Simulation summary

Crystal & Space group & Method & Remark & Mean electron effective mass [electron masses] \\
\hline
Cs$_2$TeO$_2$F$_4$ & C2/m & r2SCAN+D4 & - & 0.80 \\
ScInLa2Se6 & Pm & r²SCAN & doubtful & 0.37 \\
MgCd$_3$S$_2$Te$_2$ & Cm & r²SCAN & - & 0.15 \\
B$_4$Te$_3$SeS$_4$ & P1 & r2SCAN+D3(BJ) & - & 0.34 \\